First-principles data

Within DFT (r2SCAN), S substituting for Cu at the (101)[010] symmetric tilt grain boundary in θ-CuAl2 (substituting for Cu 1.4 Å from the boundary plane, one solute atom per 0.92 nm²) (remark: not checked against measurements; a lower structure of the clean boundary exists; the solute relaxes over 1 Å off that site) is found to have a segregation energy from a substitutional site in bulk CuAl2 (negative if bound) of -0.53 eV.